First-principles data

crystal  case  theory  remark  vertical level above valence band of amorphous Al2O3 (charge +1 to +2) [eV]  relaxation energy after the vertical transition (charge +1 to +2) [eV]  mass-weighted displacement ΔQ between the charge states (+2/+1) [amu^½ Å]
oxygen vacancy (V_O) close to the interface between amorphous Al₂O₃ and amorphous SiO₂  1.2 Å into the amorphous Al2O3 from interface 2, at a site bonded to 2 Al  HSE  one site in one model; a metastable level; includes a wider rearrangement of the stack; not converged with the cell's size; a lower structure may be missing; this method missed its lab check; includes rebonding  -0.17  3.25  20.5